Simulation summary

At the r2SCAN+rVV10 level, the reaction WCl5 → WCl4* + Cl* on a-SiO₂ (4.1 OH/nm²) (1.45 nm² cell) (remark: this method missed its lab check on barriers; one patch of a glass that a learned potential made; the slab has a lower form) shows an activation energy Ea referenced to the adsorbed state of 3.01 eV and a ΔETS (vs. separated reactants) of 1.85 eV.

According to rev-vdW-DF2//r2SCAN+rVV10, the etch step (*Si)SiH3 + HF(g) + H2O(g) → *SiH + H2O(g) + SiH3F(g) (HF breaking the last Si-Si back bond, with H2O as the proton's relay) on Si(111):H (1 H per top Si) (1.15 nm² cell) (remark: r2SCAN+rVV10 missed its lab check on barriers) has a forward barrier from the adsorbed state of 1.25 eV, a transition state energy ETS referenced to the free reactants of 0.58 eV and a reverse barrier height measured from the adsorbed product state of 1.81 eV.